Computed values

Compound; Method; Remark; Mean Born effective charge (BEC) on aluminum atoms [e]; Mean Born effective charge (BEC) on boron atoms [e]; Mean Born effective charge (BEC) on oxygen atoms [e]; Mean Born effective charge (BEC) on silicon atoms [e]
melt-quenched amorphous B-Al-Si-O (cation ratio B:Al:Si = 47:33:20); r2SCAN+rVV10; a learned potential made the glass; 2.72; 2.22; -1.61; 3.20